DFT results

Crystal & Space group & Method & Remark & Result \\
\hline
BeKPO$_4$ & Pna2$_1$ & DFT-r2SCAN & signs depend on the cell's orientation & piezoelectric strain constant d15 6.9 pC/N; piezoelectric strain constant d24 4.8 pC/N; piezoelectric strain constant d31 3.4 pC/N; piezoelectric strain constant d32 0.9 pC/N; piezoelectric strain constant d33 -3.2 pC/N \\
Fe1 Nd4 O1 S6 & P6$_{3}$mc & r2SCAN and HSE06 & signs depend on the cell's orientation & piezoelectric strain constant d15 -21.8 pC/N; piezoelectric strain constant d31 0.1 pC/N; piezoelectric strain constant d33 -3.1 pC/N \\
GaLaSe$_2$ & Cm & r2SCAN+rVV10 and r2SCAN & signs depend on the cell's orientation & piezoelectric strain constant d31 -2.4 pC/N; piezoelectric strain constant d32 -2.2 pC/N; piezoelectric strain constant d33 4.1 pC/N; piezoelectric strain constant d35 -0.1 pC/N \\
InZnAsTe & R3m & r2SCAN+rVV10 and r2SCAN & signs depend on the cell's orientation & piezoelectric strain constant d15 1.4 pC/N; piezoelectric strain constant d22 0.4 pC/N; piezoelectric strain constant d31 0.1 pC/N; piezoelectric strain constant d33 -0.9 pC/N \\
ScMg$_2$BiO$_6$ & R3 & DFT-r2SCAN & signs depend on the cell's orientation & piezoelectric strain constant d11 0.0 pC/N; piezoelectric strain constant d14 -0.1 pC/N; piezoelectric strain constant d15 -1.9 pC/N; piezoelectric strain constant d22 -1.0 pC/N; piezoelectric strain constant d31 0.8 pC/N; piezoelectric strain constant d33 1.4 pC/N \\
LuYO$_4$ & Cm & DFT-r2SCAN & signs depend on the cell's orientation & piezoelectric strain constant d11 -2.2 pC/N; piezoelectric strain constant d12 1.9 pC/N; piezoelectric strain constant d13 0.1 pC/N; piezoelectric strain constant d15 -2.1 pC/N; piezoelectric strain constant d24 0.4 pC/N; piezoelectric strain constant d26 0.8 pC/N \\
Mg$_4$P$_6$N$_{12}$Te & I$\bar{4}$3m & DFT-r2SCAN & signs depend on the cell's orientation & piezoelectric strain constant d14 3.8 pC/N \\
WSc$_2$O$_6$ & P321 & DFT-r2SCAN & signs depend on the cell's orientation & piezoelectric strain constant d11 1.7 pC/N; piezoelectric strain constant d14 -11.1 pC/N \\